Calculated properties

surface reaction MoO2F2_ads → MoOF2_ads + O_ads on Mo(110) with 14.3 × 10¹⁴ cm⁻² of preadsorbed Al, lateral cell area: 1.12 nm² by r²SCAN+rVV10//rev-vdW-DF2 (remark: the same calculation in rev-vdW-DF2 missed its lab check on clean surfaces' barriers; an adsorbed state may be short-lived; it may split as it lands) -> activation energy from the adsorbed reactant 0.70 eV
reaction Rh(acac)(cod)* → Rh(CH3C(O)CHC(CH2)O)(cod)* + H* on Rh(211) precovered with 4.5 Si per nm², 1.78 nm² cell, acac: acetylacetonate, cod: 1,5-cyclooctadiene by RPBE//rev-vdW-DF2 -> activation energy from the adsorbed reactant 0.76 eV, ETS − E(gas-phase reactant) 0.56 eV
the reaction CH3OH* → CH3* + OH* on Ru(0001) precovered with 5.9 O per nm², 1.02 nm² cell by r²SCAN+rVV10//rev-vdW-DF2 (remark: the same calculation in rev-vdW-DF2 missed its lab check on clean surfaces' barriers) -> activation energy from the adsorbed reactant 2.10 eV, Ea of the reverse step, with the products adsorbed apart as the reference 2.08 eV, ETS − E(gas-phase reactant) 0.90 eV, difference in gas-referenced transition-state energy between the covered and clean surfaces (covered − clean) -0.01 eV
the reaction CHC(O)CC(O)O* → CC(O)CC(O)O* + H* on Ir(100) by r²SCAN+rVV10//rev-vdW-DF2 (remark: the same calculation in rev-vdW-DF2 missed its lab check) -> activation energy from the adsorbed reactant 0.95 eV